CuAu-ordered CuAlSe₂ by r²SCAN => density ρ 4.78 g/cm^3, energy above the convex hull of competing phases 12 meV per atom, E_coh per atom 3.88 eV atom⁻¹ [experimental value: CuAlSe2 (chalcopyrite, I-42d): density 4.7 g/cm³]
Na2Gd3VW4O20 (I-4) by r²SCAN => density ρ 7.05 g/cm^3, energy above the convex hull of competing phases 23 meV per atom, E_coh per atom 6.39 eV atom⁻¹